At the hybrid DFT (HSE06) level, Ti4SiSn (No. 12) (keeping the Ti4AlSn lattice) shows a calculated band-gap energy of 0.00 eV.